First-principles data

compound, symmetry, system, functional, remark, electron affinity (EA) [eV], measured
Mg2ZnO3, Cmmm, "(010) surface, 19.1 Å film", WC, -, 2.62, -
AgHg2AlSe4, I-42m, "(100) surface, 12.0 Å film", DFT-PBEsol, -, 4.93, -
Pb3SeTe2 (110) surface, No. 129, t_film = 9.6 Å, r2SCAN+rVV10, -, 3.71, -
Mg2BN2Br, -, "slab model of the (010) surface, thickness of about 10 Å, with substitution of the outermost B by Ga", DFT-r2SCAN, -, 2.74, -
scandium indium aluminum nitride (Sc2InAlN4), No. 99, "(110) surface plane, t_film = 8.9 Å", DFT-HSE06, -, 2.33, -
yttrium scandium nitride (YScN2), No. 141, "(110) surface plane, t_film = 6.6 Å", DFT-PBEsol, -, 2.10, -
hexagonal Be3N2 (10-10) surface, -, t_film = 4.9 Å, DFT-HSE06, -, 1.84, -
magnesium zinc sulfide (MgZnS2), No. 156, "(11-20) surface plane, t_film = 9.7 Å", DFT-PBEsol, -, 3.33, -
cesium barium iridium hydride (CsBaIrH6), No. 216, "(110) surface plane, t_film = 5.8 Å", DFT-HSE06, -, 1.02, -
iridium fluoride (IrF4), No. 43, "(010) surface plane, t_film = 9.5 Å", DFT-HSE06, -, 6.73, -
potassium hafnium oxide (KHfO3), No. 15, "(110) surface plane, t_film = 7.7 Å", DFT (LDA), -, 1.47, -
lithium lanthanum arsenide (Li3LaAs2), No. 164, "(10-10) surface plane, t_film = 14.9 Å", DFT-PBEsol, -, 3.57, -
magnesium zirconium nitride (MgZrN2), No. 141, "(110) surface plane, t_film = 14.1 Å", DFT-r2SCAN, -, 2.77, -
GeSi2, I41/amd, "(110) surface, 8.3 Å film, hydrogen-capped", DFT-PBEsol, -, 3.61, -
Sc4C2SSe (11-20) surface, No. 187, t_film = 8.6 Å, DFT-HSE06, -, 3.63, -
KICl2 (001) surface, No. 15, t_film = 4.3 Å, DFT-r2SCAN, -, 3.70, -
RbCaCl3, R3c, "(11-20) surface, 3.8 Å film", PBEsol+D3, -, 1.53, -
gallium manganese tungsten oxide (Ga2MnWO8), No. 65, "(010) surface plane, t_film = 10.0 Å", DFT-HSE06, -, 6.25, -
CuSbS2 (110) surface, No. 15, t_film = 14.7 Å, DFT-HSE06, doubtful: this k-mesh is coarse for a metal, 4.33, "CuSbS2 (phase not stated): electron affinity = 3.43 eV (measured ionisation energy minus 300 K indirect gap, XPS and optical absorption)"
rubidium thallium fluoride (RbTl2F7), No. 65, "(100) surface plane, t_film = 13.8 Å", DFT-PBEsol, -, 6.51, -
BaNCOI (001) surface, No. 62, t_film = 5.9 Å, DFT-PBEsol, -, 2.10, -
CaZnPH (11-20) surface, No. 186, t_film = 7.9 Å, BLYP, -, 2.09, -
GaSBr, No. 31, "ultrathin sheet, thickness of 3 layers", SCAN, -, 4.25, -
potassium copper telluride (KCuTe), No. 187, "(11-20) surface plane, t_film = 19.7 Å", HLE16, -, 2.64, -